First-principles data

crystal; system; method; remark; result
monoclinic HfO2(001) after amination to coverages of 3.8 nm⁻² bridging NH2 and 3.8 nm⁻² bridging OH; "reaction Hf(NMe2)4 → HfC8H24N4(H)* (in which the surface's O-H bond parts, with what it took from the surface in brackets; Hf(NMe2)4 = tetrakis(dimethylamido)hafnium), 1.06 nm² of surface per supercell"; r²SCAN+rVV10; "not checked against measurements; the slab has a lower form"; ΔE_rxn (separated reactants → adsorbed products, surface annealed) -2.02 eV
hydroxylated monoclinic ZrO2(-111), with 4.5 bridging OH per nm², carrying the product of O-H* + Mo(NMe2)4 → O-Mo(NMe2)3* + HNMe2; reaction Mo(NMe2)3* + H2 → MoH(NMe2)2* + HNMe2 (with further changes of bonds), 1.33 nm² of surface per supercell; rev-vdW-DF2//r²SCAN+rVV10; "not checked against measurements; other bonds change too; the precursor's own reaction is doubtful"; overall energy change of reaction from isolated reactants to isolated products 0.73 eV
La2O3(0001) (hexagonal, hydroxylated, 10.0 OH/nm²); "reaction C4H9S* + H* → BuSH at a full inhibitor layer of butanethiol (bound by BuSH + OH* → C4H9S* + H2O; 5.8 per nm²), 1.20 nm² of surface per supercell"; transition-state theory on rev-vdW-DF2//r²SCAN+rVV10; "r2SCAN+rVV10 missed its lab check on layers' densities and losses; the slab has a lower form; the surface has many forms, and lower ones may exist"; "Ea(forward, 250 °C) in the Arrhenius rate law 0.56 eV; lg(k_forward/s⁻¹) at 250 °C 7.4; common logarithm of the rate coefficient for the reverse process (per second) at 250 °C 11.9; Arrhenius activation energy for desorption of the gaseous product at 250 °C 0.59 eV; log10 of the desorption rate constant of the gaseous product in s⁻¹ at 250 °C 12.2"
clean Ru(0001); "reaction RuO4 → RuO3* + O* at a full inhibitor layer of butyltrihydroxysilane (bound by Si(nBu)(OH)3 → SiC4H11O3* + ½ H2; 5.1 per nm²), less one molecule per cell,, 1.57 nm² of surface per supercell"; optB88-vdW//r²SCAN+rVV10; "not checked against measurements; the reference layer relaxed to a lower form"; reaction energy with the products still adsorbed, referenced to the separated reactants -3.43 eV